- A-La2O3, (Zr_La–Hf_La) defect complex, charge +2, on the O site with 4 La at 2.37 to 2.45 Å, atom: Zr with 5 O at 2.01 to 2.16 Å, part of the defect: r2SCAN ΔSCF (remark: such values missed their lab check, which had only other elements) core-level Zr 3d binding-energy shift (relative to Zr on La's site at charge +1) -0.08 eV, initial-state part of the Zr 3d shift (relative to Zr on La's site at charge +1) -0.19 eV, final-state (screening) part of the Zr 3d shift (relative to Zr on La's site at charge +1) 0.11 eV
- zircon-type O4SiZr, (P_Si–N_O) defect complex, charge -2, atom: Zr with 7 O at 2.05 to 2.44 Å and 1 N at 2.16 Å, 2.2 Å from the defect: HSE06 ΔSCF on r2SCAN geometries (remark: such values missed their lab check, which had only other elements) core-level Zr 3d binding-energy shift (relative to the perfect crystal) -1.52 eV
- amorphous ZrO2 on amorphous Al2O3, Zr atom (bonded to 7 O at 2.12 to 2.36 Å; 1.9 Å from the defect's centre; 2.6 Å into the amorphous ZrO2 from the interface) at an O vacancy (charge 0; 4.2 Å into the amorphous ZrO2 from the interface) in a stack: PBEsol ΔSCF on HSE06 geometries (remark: atoms' shifts narrowly missed their lab check; one small model of the interface; includes a wider rearrangement of the stack) core-level Zr 3d binding-energy shift (relative to the same atom without the defect) -1.25 eV, initial-state part of the Zr 3d shift (relative to the same atom without the defect) -0.59 eV, final-state (screening) part of the Zr 3d shift (relative to the same atom without the defect) -0.66 eV
- C-type O3Sc2, (H_i–Zr_Sc) defect complex, charge 0, on the Sc site with 6 O at 2.08 to 2.16 Å, atom: Zr with 1 H at 2.03 Å and 6 O at 2.07 to 2.22 Å, part of the defect: r2SCAN ΔSCF (remark: such values missed their lab check, which had only other elements) core-level Zr 3d binding-energy shift (relative to Zr on Sc's site at charge +1) -0.43 eV, initial-state part of the Zr 3d shift (relative to Zr on Sc's site at charge +1) -0.29 eV, final-state (screening) part of the Zr 3d shift (relative to Zr on Sc's site at charge +1) -0.14 eV
- ordered Hf0.5Zr0.5O2 (No. 7), (V_O–La_Hf) defect complex, polar orthorhombic phase, Hf and Zr in alternate (001) planes, charge +1, on the O site with 2 Hf at 2.04 to 2.13 Å and 1 Zr at 2.17 Å, atom: Zr with 6 O at 2.02 to 2.17 Å, 2.4 Å from the defect: HSE06 ΔSCF on r2SCAN geometries (remark: such values missed their lab check, which had only other elements) core-level Zr 3d binding-energy shift (relative to the perfect crystal) 0.16 eV
- amorphous Hf0.5Zr0.5O2 on amorphous SiO2, Zr atom (bonded to 1 H at 1.94 Å and 6 O at 2.13 to 2.67 Å; bonded to the added H; 5.5 Å into the amorphous Hf0.5Zr0.5O2 from the interface) at interstitial H (charge -2; spin moment 1 μB; 4.5 Å into the amorphous Hf0.5Zr0.5O2 from the interface) in a stack: PBEsol ΔSCF on HSE06 geometries (remark: atoms' shifts narrowly missed their lab check; one small model of the interface; the mean of any spin-split line; includes a wider rearrangement of the stack) core-level Zr 3d binding-energy shift (relative to the mean line inside the amorphous Hf0.5Zr0.5O2 without the defect) -1.10 eV
- monoclinic HfO2, (Zr_Hf–Y_Hf) defect complex, charge -1, atom: Zr with 7 O at 1.99 to 2.27 Å, part of the defect: r2SCAN ΔSCF (remark: such values missed their lab check, which had only other elements) core-level Zr 3d binding-energy shift (relative to Zr on Hf's site at charge 0) -0.31 eV, initial-state part of the Zr 3d shift (relative to Zr on Hf's site at charge 0) -0.33 eV, final-state (screening) part of the Zr 3d shift (relative to Zr on Hf's site at charge 0) 0.02 eV